formula & space group & case & method & ionization potential [eV] \\
\hline
(001)-oriented BaAg$_{2}$SnSe$_{4}$ surface & #23 & 4.3 Å thick film & HSE06@PBE & 6.3 \\
(100)-oriented GeSiO$_{4}$ surface & #31 & 4.2 Å thick film & HSE06@PBE & 8.6 \\
(010)-oriented MgZnO$_{2}$ surface & #26 & 11.2 Å thick film & revPBE+D3(BJ) & 5.0 \\
(010)-oriented AlNbO$_{4}$ surface & #65 & 12.9 Å thick film & DFT (LDA) & 7.3 \\